Simulation summary

Calculations on BaYZn$_2$Ge$_2$ [No. 164] with r²SCAN yield a plasma frequency of 3.14 eV, an rms electron group velocity at E$_F$ of 3.78 ×10⁵ m/s, an electrical resistivity times electron MFP of 20.7 ×10⁻¹⁶ Ω m², a minimum plasma energy ħω_p of 1.78 eV, a largest intraband plasma frequency of 3.63 eV and a resistivity–mean free path product along the best axis of 16.2 ×10⁻¹⁶ Ω m².

Calculations on CeNbO$_4$I [No. 12] with r²SCAN yield a plasma frequency of 1.84 eV, an rms electron group velocity at E$_F$ of 1.79 ×10⁵ m/s, an electrical resistivity times electron MFP of 65.7 ×10⁻¹⁶ Ω m², a minimum plasma energy ħω_p of 0.14 eV, a largest intraband plasma frequency of 3.14 eV and a resistivity–mean free path product along the best axis of 31.5 ×10⁻¹⁶ Ω m².

With r²SCAN, we obtain for V$_4$MoMn$_5$ [No. 123] a plasma frequency of 4.12 eV, an rms electron group velocity at E$_F$ of 3.45 ×10⁵ m/s, an electrical resistivity times electron MFP of 11.2 ×10⁻¹⁶ Ω m², a minimum plasma energy ħω_p of 3.61 eV, a largest intraband plasma frequency of 4.34 eV and a resistivity–mean free path product along the best axis of 9.93 ×10⁻¹⁶ Ω m².

Calculations on Cu$_3$Au$_3$Al$_2$ [No. 71] with r²SCAN yield a plasma frequency of 7.61 eV, an rms electron group velocity at E$_F$ of 10.7 ×10⁵ m/s, an electrical resistivity times electron MFP of 9.27 ×10⁻¹⁶ Ω m², a minimum plasma energy ħω_p of 6.91 eV, a largest intraband plasma frequency of 7.94 eV and a resistivity–mean free path product along the best axis of 8.61 ×10⁻¹⁶ Ω m².

Calculations on HgBiAs [Cmcm] with r²SCAN+rVV10 yield a plasma frequency of 5.68 eV, an rms electron group velocity at E$_F$ of 10.4 ×10⁵ m/s, an electrical resistivity times electron MFP of 17.3 ×10⁻¹⁶ Ω m², a minimum plasma energy ħω_p of 3.28 eV, a largest intraband plasma frequency of 6.82 eV and a resistivity–mean free path product along the best axis of 12.0 ×10⁻¹⁶ Ω m².

With r²SCAN+rVV10, we obtain for BiZr2Se6 [C2/m] a plasma frequency of 1.62 eV, an rms electron group velocity at E$_F$ of 3.03 ×10⁵ m/s, an electrical resistivity times electron MFP of 63.5 ×10⁻¹⁶ Ω m², a minimum plasma energy ħω_p of 0.79 eV, a largest intraband plasma frequency of 2.17 eV and a resistivity–mean free path product along the best axis of 34.7 ×10⁻¹⁶ Ω m².

With r²SCAN, we obtain for CrMnIr$_2$ [No. 123] a plasma frequency of 5.43 eV, an rms electron group velocity at E$_F$ of 4.48 ×10⁵ m/s, an electrical resistivity times electron MFP of 8.44 ×10⁻¹⁶ Ω m², a minimum plasma energy ħω_p of 4.86 eV, a largest intraband plasma frequency of 5.69 eV and a resistivity–mean free path product along the best axis of 7.92 ×10⁻¹⁶ Ω m².

Calculations on La$_3$Mg$_2$Rh$_3$ [No. 193] with r²SCAN yield a plasma frequency of 3.11 eV, an rms electron group velocity at E$_F$ of 3.83 ×10⁵ m/s, an electrical resistivity times electron MFP of 21.1 ×10⁻¹⁶ Ω m², a minimum plasma energy ħω_p of 2.70 eV, a largest intraband plasma frequency of 3.79 eV and a resistivity–mean free path product along the best axis of 15.1 ×10⁻¹⁶ Ω m².

With r²SCAN, we obtain for La$_2$ScZn$_3$ [No. 194] a plasma frequency of 2.99 eV, an rms electron group velocity at E$_F$ of 2.92 ×10⁵ m/s, an electrical resistivity times electron MFP of 17.6 ×10⁻¹⁶ Ω m², a minimum plasma energy ħω_p of 2.44 eV, a largest intraband plasma frequency of 3.24 eV and a resistivity–mean free path product along the best axis of 15.9 ×10⁻¹⁶ Ω m².

Calculations on ScAuSi [No. 186] with r²SCAN yield a plasma frequency of 1.21 eV, an rms electron group velocity at E$_F$ of 2.49 ×10⁵ m/s, an electrical resistivity times electron MFP of 145 ×10⁻¹⁶ Ω m², a minimum plasma energy ħω_p of 0.84 eV, a largest intraband plasma frequency of 1.35 eV and a resistivity–mean free path product along the best axis of 139 ×10⁻¹⁶ Ω m².

Calculations on Zr5GaSb3 [P63/mcm] with r²SCAN yield a plasma frequency of 2.09 eV, an rms electron group velocity at E$_F$ of 3.23 ×10⁵ m/s, an electrical resistivity times electron MFP of 40.5 ×10⁻¹⁶ Ω m², a minimum plasma energy ħω_p of 2.07 eV, a largest intraband plasma frequency of 2.10 eV and a resistivity–mean free path product along the best axis of 40.2 ×10⁻¹⁶ Ω m².

With r²SCAN+rVV10, we obtain for Y$_4$TeSe$_3$ [No. 221] a plasma frequency of 5.97 eV, an rms electron group velocity at E$_F$ of 8.16 ×10⁵ m/s and an electrical resistivity times electron MFP of 11.7 ×10⁻¹⁶ Ω m².

With r²SCAN, we obtain for Sc2Hf2Zr [R-3m] a plasma frequency of 2.96 eV, an rms electron group velocity at E$_F$ of 2.52 ×10⁵ m/s, an electrical resistivity times electron MFP of 15.2 ×10⁻¹⁶ Ω m², a minimum plasma energy ħω_p of 1.94 eV, a largest intraband plasma frequency of 3.35 eV and a resistivity–mean free path product along the best axis of 12.1 ×10⁻¹⁶ Ω m².

With r²SCAN, we obtain for Sc$_3$Zr$_2$Ni$_2$ [No. 12] a plasma frequency of 2.39 eV, an rms electron group velocity at E$_F$ of 2.27 ×10⁵ m/s, an electrical resistivity times electron MFP of 20.9 ×10⁻¹⁶ Ω m², a minimum plasma energy ħω_p of 1.54 eV, a largest intraband plasma frequency of 3.32 eV and a resistivity–mean free path product along the best axis of 11.7 ×10⁻¹⁶ Ω m².

With r²SCAN, we obtain for Sr$_2$GaAsN [No. 11] a plasma frequency of 1.90 eV, an rms electron group velocity at E$_F$ of 3.61 ×10⁵ m/s, an electrical resistivity times electron MFP of 50.9 ×10⁻¹⁶ Ω m², a minimum plasma energy ħω_p of 1.10 eV, a largest intraband plasma frequency of 2.60 eV and a resistivity–mean free path product along the best axis of 27.8 ×10⁻¹⁶ Ω m².

With r²SCAN, we obtain for CaYIr$_4$Ge$_4$ [No. 123] a plasma frequency of 4.20 eV, an rms electron group velocity at E$_F$ of 6.22 ×10⁵ m/s, an electrical resistivity times electron MFP of 18.4 ×10⁻¹⁶ Ω m², a minimum plasma energy ħω_p of 3.68 eV, a largest intraband plasma frequency of 5.08 eV and a resistivity–mean free path product along the best axis of 13.1 ×10⁻¹⁶ Ω m².

With r²SCAN, we obtain for Sc$_2$Ni$_3$Pd$_3$ [No. 47] a plasma frequency of 3.93 eV, an rms electron group velocity at E$_F$ of 3.19 ×10⁵ m/s, an electrical resistivity times electron MFP of 13.1 ×10⁻¹⁶ Ω m², a minimum plasma energy ħω_p of 3.76 eV, a largest intraband plasma frequency of 4.05 eV and a resistivity–mean free path product along the best axis of 12.7 ×10⁻¹⁶ Ω m².

Calculations on Sr$_2$Ga$_3$Al$_5$ [No. 72] with r²SCAN yield a plasma frequency of 3.62 eV, an rms electron group velocity at E$_F$ of 7.01 ×10⁵ m/s, an electrical resistivity times electron MFP of 28.0 ×10⁻¹⁶ Ω m², a minimum plasma energy ħω_p of 2.22 eV, a largest intraband plasma frequency of 4.32 eV and a resistivity–mean free path product along the best axis of 20.5 ×10⁻¹⁶ Ω m².

With r²SCAN+rVV10, we obtain for Pt2SbTe3 [P-3m1] a plasma frequency of 4.67 eV, an rms electron group velocity at E$_F$ of 8.07 ×10⁵ m/s, an electrical resistivity times electron MFP of 19.5 ×10⁻¹⁶ Ω m², a minimum plasma energy ħω_p of 3.84 eV, a largest intraband plasma frequency of 5.04 eV and a resistivity–mean free path product along the best axis of 17.1 ×10⁻¹⁶ Ω m².

With r²SCAN, we obtain for Ta2Co [I4/mcm] a plasma frequency of 3.60 eV, an rms electron group velocity at E$_F$ of 3.15 ×10⁵ m/s, an electrical resistivity times electron MFP of 12.6 ×10⁻¹⁶ Ω m², a minimum plasma energy ħω_p of 3.54 eV, a largest intraband plasma frequency of 3.63 eV and a resistivity–mean free path product along the best axis of 12.5 ×10⁻¹⁶ Ω m².

Calculations on 1T-chromium diselenide with r²SCAN+rVV10 yield a plasma frequency of 3.97 eV, an rms electron group velocity at E$_F$ of 4.97 ×10⁵ m/s, an electrical resistivity times electron MFP of 16.1 ×10⁻¹⁶ Ω m², a minimum plasma energy ħω_p of 3.24 eV, a largest intraband plasma frequency of 4.28 eV and a resistivity–mean free path product along the best axis of 13.8 ×10⁻¹⁶ Ω m².

Calculations on SrCuGa [No. 189] with r²SCAN yield a plasma frequency of 4.23 eV, an rms electron group velocity at E$_F$ of 5.51 ×10⁵ m/s, an electrical resistivity times electron MFP of 16.3 ×10⁻¹⁶ Ω m², a minimum plasma energy ħω_p of 4.13 eV, a largest intraband plasma frequency of 4.28 eV and a resistivity–mean free path product along the best axis of 14.9 ×10⁻¹⁶ Ω m².

Calculations on Y$_4$IrPd$_3$ [No. 25] with r²SCAN yield a plasma frequency of 4.13 eV, an rms electron group velocity at E$_F$ of 4.56 ×10⁵ m/s, an electrical resistivity times electron MFP of 14.0 ×10⁻¹⁶ Ω m², a minimum plasma energy ħω_p of 2.93 eV, a largest intraband plasma frequency of 5.01 eV and a resistivity–mean free path product along the best axis of 10.0 ×10⁻¹⁶ Ω m².

With r²SCAN, we obtain for Ag5Sb [P-62m] a plasma frequency of 5.83 eV, an rms electron group velocity at E$_F$ of 8.59 ×10⁵ m/s, an electrical resistivity times electron MFP of 13.2 ×10⁻¹⁶ Ω m², a minimum plasma energy ħω_p of 5.48 eV, a largest intraband plasma frequency of 6.48 eV and a resistivity–mean free path product along the best axis of 11.3 ×10⁻¹⁶ Ω m².